- K(NO2)(SO4) [P3]: HSE06 computed minimum direct energy gap 2.22 eV
- SnAsI [P3m1]: r²SCAN+rVV10 average volume per atom 34 Å3/atom
- lithium borohydride (LiBH4) [Cc]: r2SCAN (remark: without LO-TO splitting) highest Γ-point phonon frequency 2491 cm^-1
- VSbO5 [P21/m]: r²SCAN+rVV10 electron band mass 4.83 m_e
- PbMo2O6 [P4/mmm]: r²SCAN, for the best-conducting or the mean polarisation lowest plasmon energy for the most conductive or the average polarisation 1.93 eV
- La2CI2 [R-3m]: HSE06 computed minimum direct energy gap 0.97 eV, computed band gap with SOC 0.94 eV
- TiP2Se2S4 [Fdd2]: HSE06 computed bandgap 2.1 eV
- KTaWO6 [Cm]: r2SCAN ΔH_f -2.6 eV/atom
- Ni2Al2Ge [P-3m1]: PBEsol phonon-limited electrical resistivity at room temperature in the lowest-resistivity direction 6.17 uOhm cm, resistivity anisotropy ρ_max/ρ_min 2.79, resistivity due to phonon scattering at 77 K, calculated with Ziman's formula 0.94 uOhm cm, phonon-limited (1/ρ)(dρ/dT) at room temperature 0.382 % per K, Drude scattering time τ at room temperature 21.5 fs, plasma frequency (PBEsol) 5.39 eV
- KTi3Bi3Te [Fmm2]: r²SCAN, from the Fermi surface mean free-carrier plasma frequency ω_pl 2.03 eV
- potassium tetrafluoroaluminate (KAlF4) [P4/mbm]: r2SCAN high-frequency dielectric constant ε_∞ 1.94, lowest optical phonon frequency ω_opt(Γ) -39 cm^-1, highest phonon frequency at Γ with the non-analytical term correction 769 cm^-1
- Ti2TaRu3 [P-3m1]: PBEsol net magnetic moment μ 0.0 μB per atom
- LiGeBr3 [R3c]: r²SCAN, for one domain at 0 K unsigned longitudinal piezoelectric modulus d in the c direction 24.0 pC/N
- Na2Pb2O3 [I2_13]: HSE06 computed bandgap 1.7 eV
- Cs2GeAs2 [Ibam], temperature: 300: Boltzmann equation in PET-OMAD, on a structure that the potential relaxed and DFT didn't coherence (tunnelling) conductivity normalised to total κ_L at room temperature (BTE, MLIP force constants) 10 %, Γ_4ph/Γ_total of heat-carrying modes (300 K, BTE, ML potential) 12 %, MFP below which phonons contribute 50% of κ_lat at room temperature (ML potential, BTE) 10.0 nm
- KNa2As [Pmmn]: r²SCAN+rVV10 average volume per atom 29 Å3/atom
- Sn2AsSe [R-3m]: PBEsol net magnetic moment μ 0.0 μB per atom
- Zr2B2S [P-6m2]: r2SCAN plasma energy ħω_p (r2SCAN) 2.82 eV, electrical resistivity of a square nanowire 8 nm wide at room temperature (r2SCAN) 43.8 uOhm cm, phonon-limited resistivity at 77 K from the Ziman formula (r2SCAN) 1.14 uOhm cm, r2SCAN phonon-limited TCR at room temperature 0.46 % per K, r2SCAN Drude scattering time τ at room temperature 37.4 fs, ρ_max/ρ_min over crystal directions in r2SCAN 1.9
- NiCr2Se2S2 [C2/m]: HSE06 computed minimum direct energy gap 1.73 eV
- cubic tin tungstate: r²SCAN with independent particles and HSE06's gap independent-particle electronic dielectric constant 4.23, Abbe number 24.3, polarization anisotropy of the absorption onset 0.00 eV, linear absorption coefficient at a wavelength of 589 nm 0.00 per μm
- YPt2Ga2 [I4/mmm]: PBE ρ 10.81 g/cc, decomposition energy ΔE_d (compound minus competing phases) 14 meV per atom, cohesive energy (E_coh) 5.01 eV/atom, electronic DOS g(E_F) 0.54 per eV per atom
- Ba3SeS2 [P-3m1]: a calculation of effective masses (r²SCAN on HSE06's structure, without spin-orbit coupling) lowest hole effective mass in any crystal direction 1.09 m_e, hole effective mass in the heaviest direction 1.22 m_e, separation ΔE between the top valence band and the next lower band at the hole band edge 0.00 eV, minimum vertical separation between the two lowest conduction bands near the CBM (r2SCAN) 1.38 eV, smallest energy separation to the next band among states near the valence band maximum 0.00 eV, energy of the lowest opposite-spin conduction state above the conduction band minimum 0.00 eV
- rutile TaO2 [P42/mnm]: r²SCAN+rVV10, from the optical spectrum conduction-electron plasma energy 5.00 eV
- ordered In0.5Ga0.5Br [Pmma]: optB86b-vdW average volume per atom 30 Å3/atom